Calculated properties

Cs2TlYF6 (space group Fm-3m) was studied in HSE, where its theoretical minimum direct band gap equals 6.41 eV, its density ρ equals 4.83 g cm⁻³ and its formation energy ΔE_cp relative to the most competing phases equals 11 meV atom⁻¹.